Computed values

- InP (indium phosphide), substitutional S on the P site complexed with an In vacancy, charge 0, spin 1, about Cs symmetry, nucleus: P with 3 In at 2.55 to 2.56 Å, with the most spin, mean of 2 alike: r2SCAN on HSE06 geometries (remark: the ground state is unsure) N↑ − N↓ in the atom's Voronoi cell 0.727 electrons
- argutite (germania), substitutional Cu on the Ge site, spin-polarized, total moment 4 μB at charge state +1 and 3 μB at charge state 0: DD-r2SCAN + one-dimensional multiphonon theory with HSE06 coupling (remark: from an extrapolated curve; such values missed their lab check badly, and real capture can be far faster) hole capture cross-section σp at 300 K via direct multiphonon emission, defect charge q = 0 before capture 5.6e-15 cm²
- GaAs (gallium arsenide), substitutional Te on the As site complexed with a Ga vacancy, charge -1, spin 1/2, about Cs symmetry, nucleus: Ga with 4 As at 2.45 to 2.47 Å, 2.45 Å from the atom with the most spin: HSE (remark: sensitive to the k-mesh; the isotropic part lacks core polarization) A_iso(⁶⁹Ga) -47.9 MHz, b(⁶⁹Ga) (axial hf term, A∥ = a + 2b) 3.00 MHz
- OH⁻-mediated Si–N bond breaking in the Si(OH)₃-NHSiH₃ cluster model of silicon nitride in water, with 6 extra explicit water molecules and 1 M etchant, via an associative route: PBE0-D3(BJ)/SMD//B3LYP-D4 (remark: this method missed its lab check; the change with temperature is unreliable; ωB97M-V's Si-N barriers are far below those from measured etch rates) base-10 logarithm of the per-bond Eyring rate in s⁻¹ at 80 °C and an etchant concentration of 1 mol L⁻¹ 3.0
- a-InGaZnO₄, one Ne atom, min.-energy site, 1 cell, d(center–nearest atom) = 2.15 Å in pristine glass, min. contact d(Ne···O) = 2.40 Å: rev-vdW-DF2 on r2SCAN+rVV10 geometries (remark: not checked against measurements; a learned potential made the glass) gas insertion energy E_ins (w.r.t. the free gas, negative for binding) 0.84 eV
- c-boron nitride, B vacancy complexed with a H interstitial defect, charge +1, spin 3/2, about C3v symmetry, nucleus: B with 4 N at 1.53 to 1.57 Å, 1.53 Å from the atom with the most spin, mean of 6 alike: DD-PBE0 on HSE06 geometries (remark: a state with opposed spins is lower; not HSE06's ground state) isotropic hyperfine parameter a for ¹¹B -6.93 MHz, ¹¹B anisotropic hyperfine constant b (A∥ = a + 2b) 1.04 MHz, boron-11 quadrupole coupling constant (QCC) 0.29 MHz, N↑ − N↓ in the atom's Voronoi cell -0.006 electrons
- RhSi (rhodium silicide) (space group Pnma), dissolved Cu, chemical-potential range limited by precipitation of the pure elements or by vacancies forming spontaneously, without other compounds as competing phases: optB86b-vdW on r2SCAN geometries (remark: not checked against measurements) activation energy for interstitial diffusion at equilibrium under Rh-rich conditions, referenced to the most stable site 2.10 eV, activation energy for interstitial diffusion at equilibrium under Si-rich conditions, referenced to the most stable site 2.94 eV
- the reaction BH2OC(CF3)(CHC(CF3)(O))* → BHOC(CF3)(CHC(CF3)(O))* + H* on Ir(111): RPBE//rev-vdW-DF2 (remark: the path may not begin at the reactant's pose; no saddle was found on the path) maximum energy along the proposed reaction path, relative to the gas-phase reactant 0.03 eV
- AlN (aluminum nitride), substitutional C on the N site complexed with substitutional Mg on the Al site, 0 charge state, spin-1, near-Cs symmetry: DD-PBE0 on HSE06 geometries (remark: the ground state is unsure) total aluminum spin population 0.15 electrons, total carbon spin population 1.31 electrons, total magnesium spin population 0.06 electrons, total nitrogen spin population 0.48 electrons
- hydroxylated (111) surface of bixbyite In₂O₃ with a bridging OH density of 3.4 nm⁻², band of the Hf-O stretch of O bonded to Hf and three In (mixed with the symmetric In-O stretch of O bonded to Hf and three In; one mode per cell) at the reacting site after the step O-H* + HfCl4 → O-HfCl3* + HCl, lateral cell size 1.8 nm²: r2SCAN+rVV10 (remark: the product may have lower forms) average bond length for the stretching mode 1.939 angstrom, Cartesian force constant of the bonded pair projected onto the bond axis 19.2 eV/Å², contrib. of named motion to band 49 %
- decomposition of surface-bound Rh(CH₂CHCH₂)₃ to surface-bound Rh(CH₂CHCH₂)₂(CH₂CHCH) and hydrogen adatom on Rh(100): r2SCAN+rVV10//rev-vdW-DF2 (remark: this method puts whole depositions too far uphill; a bond is so stretched that an adsorbate may be little more than its pieces) ΔrE for separately adsorbed species -0.62 eV
- 2×1 reconstructed (100) face of silicon with one OH and one hydrogen per dimer in a same-side arrangement along the row, after 3.4 OH groups per square nanometer are swapped for fluorine, recoil ejection of SiF from the surface, one run with SiF recoiling as a unit at an initial 8.666 eV along the outward normal, bound to the surface by 3 Si–Si bonds, its Si starting 1.51 Å below the uppermost atom, 1.18 nm² supercell at 0 K: r2SCAN molecular dynamics vertical displacement of SiF at 100.3 fs 3.51 angstrom, vertical displacement of SiF at 125.8 fs 4.00 angstrom, vertical displacement of SiF at 155.8 fs 4.50 angstrom
- ordered Hf₀.₅Zr₀.₅O₂ (space group Pc), substitutional W on the Hf site complexed with substitutional Y on the Hf site, polar orthorhombic phase, Hf and Zr in alternate (001) planes, charge 0, spin 1/2, about C1 symmetry, nucleus: Y with 7 O at 2.15 to 2.36 Å, part of the defect, 3.8 Å from the atom with the most spin: HSE (remark: hardly checked against measurements for such a metal; the isotropic part lacks core polarization) ⁸⁹Y principal hyperfine coupling constant (smallest in magnitude) 0.04 MHz, intermediate-magnitude principal component of A(⁸⁹Y) 0.07 MHz, yttrium-89 principal hyperfine coupling of greatest magnitude -0.12 MHz
- vacancy-compensated Zr-doped zinc-blende ZnO (Zr on 4.17% and vacancies on 4.17% of cation sites), zero stress, one Zn₄₄Zr₂O₄₈ special quasirandom structure (SQS): DFT-LDA (remark: not checked against measurements) unit-cell parameter a 4.487 angstrom
- beta-gallium(III) oxide (space group C2/m), substitutional Zr on the Ga site complexed with a Ga vacancy, on Ga bonded to 4 O at 1.84 Å on average and Ga bonded to 4 O at 1.84 Å on average, magnetization 2 μB per cell at charge 0 and 1 μB per cell at charge -1: HISS + one-dimensional multiphonon theory with HSE06 coupling (remark: it has rearranged away from the named sites; one charge is never the lowest (negative U); from an extrapolated curve; such values missed their lab check badly, and real capture can be far faster) direct multiphonon electron capture cross-section at 300 K, charge state 0 1e-19 cm²
- β-Si3N4(0001) with 6.0 NH2 and 6.0 NH per nm², band of the antisymmetric N-H stretch of weakly hydrogen-bonded NH2 bonded to Si (4 modes per cell) at the reacting site before the step N-H* + HfCl4 → N-HfCl3* + HCl, 1.5 nm² cell: GGA-PBEsol (remark: not checked against measurements) IR intensity per cell with the field normal to the surface 30 km/mol